Computed values

When Cs2Zn3Cd5P2As4 [Fmm2] is calculated with r2SCAN (remark: doubtful: the cell and its end members may not have kept one structure), the energy of mixing ΔE_mix (reference states: CsZn₄PAs₂ and CsCd₄PAs₂, both in space group P4/mmm) is 32.03 meV/atom.